{"compound": "Sc3Ni4Si4", "space_group": "Immm", "method": "r²SCAN", "Δa/a (%) per 1% ΔV/V": 0.34, "axial strain εb (%) at a volume strain of 1%": 0.32, "percentage lattice strain Δc/c at 1% volume dilatation": 0.34}
{"compound": "HfSiS", "space_group": "P4/nmm", "method": "r²SCAN", "Δa/a (%) per 1% ΔV/V": 0.30, "percentage lattice strain Δc/c at 1% volume dilatation": 0.40}
{"compound": "MgV2O5", "space_group": "Cmcm", "method": "r2SCAN+U", "Δa/a (%) per 1% ΔV/V": 0.16, "axial strain εb (%) at a volume strain of 1%": 0.47, "percentage lattice strain Δc/c at 1% volume dilatation": 0.38}
{"compound": "T′-La2CuO4", "space_group": "I4/mmm, no. 139", "method": "r²SCAN", "Δa/a (%) per 1% ΔV/V": 0.28, "percentage lattice strain Δc/c at 1% volume dilatation": 0.44}
{"compound": "Ba7Sn(BO3)6", "space_group": "R-3, no. 148", "method": "r²SCAN", "Δa/a (%) per 1% ΔV/V": 0.45, "percentage lattice strain Δc/c at 1% volume dilatation": 0.11}
{"compound": "ZrAl8C7", "space_group": "R-3m, no. 166", "method": "r²SCAN", "Δa/a (%) per 1% ΔV/V": 0.33, "percentage lattice strain Δc/c at 1% volume dilatation": 0.35}
{"compound": "MnRhP", "space_group": "P-62m, no. 189", "method": "r²SCAN", "Δa/a (%) per 1% ΔV/V": 0.30, "percentage lattice strain Δc/c at 1% volume dilatation": 0.41}
{"compound": "Ba3LaIrO6", "space_group": "R-3c, no. 167", "method": "r²SCAN", "Δa/a (%) per 1% ΔV/V": 0.39, "percentage lattice strain Δc/c at 1% volume dilatation": 0.23}